Within r2SCAN+rVV10, the reaction O-H* + AlEt3 → O-AlEt2* + C2H6 (first ligand exchange) on α-cristobalite SiO2(101) with 4.9 single silanols per nm² (1.63 nm² cell) (remark: this method missed its lab check on barriers) is found to have a barrier height referenced to the adsorbed state of 0.54 eV, a ΔE_TS with reactants at infinite separation as reference of -0.80 eV and an E_a,rev (from adsorbed products) of 1.72 eV.
Within HSE06-D3(BJ)//r2SCAN+rVV10, the etch step (*Si)3SiCl + H2O(g) + H2O(g) → (*Si)3Si(OH) + HCl(g) + H2O(g) (H2O replacing Cl, with a second H2O as the proton's relay) on Si(111) with one Cl bonded to every outermost Si atom (1.15 nm² cell) (remark: r2SCAN+rVV10 missed its lab check on barriers) is found to have an E(TS) − E(adsorbed state) of 0.95 eV, a saddle-point energy relative to the separated reactants of 0.51 eV, a reverse activation barrier relative to the adsorbed products of 0.95 eV and a highest overall barrier between any state and a later state, with the desorption step counted of 1.02 eV.